Simulation summary

According to HSE06 hybrid DFT, Cu4Mg2TiSnS2Te6 (Cm, no. 8) has an energy of mixing from Cu2MgSnSTe3 and Cu2MgTiSTe3 in the Cm structure of 2.485 meV/atom.